* melt-quenched amorphous InGaZnO4 (quench rate 270 K/ps), O atom (bonded to 1 In, 1 Ga and 1 Zn; 3.65 Å from the defect) at an O vacancy holding two H (charge 0; as two H on metals; the missing O was bonded to 2 In, 1 Ga and 1 Zn; nearest metals Ga at 1.8 Å, In at 2.2 Å, In at 2.3 Å, Zn at 2.3 Å and In at 3.6 Å): DFT-r2SCAN (remark: such values missed their lab check; a learned potential made the glass) NQCC C_Q for ¹⁷O 3.90 MHz, EFG asymmetry parameter η 0.39